First-principles data

hydrogenated amorphous silicon-carbon alloy (a-SiC:H) with 42 at.% H (model composition Si40C44H60), reaction Si-Si + H2S → Si-SH + H-Si of one molecule with one Si-Si bond, one typical site, d(Si–Si) = 2.39 Å, attacked Si coordination 1 H + 2 C + 1 Si, leaving Si coordination 2 C + 2 Si, angles to the bond at the leaving atom 95°, 115°, 130° | PBE0-D3(BJ) on r2SCAN+rVV10 geometries (remark: barely checked against measurements; the glass is a bond-switching model; other bonds change too; probably about 0.2 eV too low, to judge by coupled cluster on molecules) | relative TS energy ΔE_TS (w.r.t. the gas-phase reactant and guest-free glass) 2.80 eV | ΔE‡ relative to the molecule's lowest minimum beside the bond 2.67 eV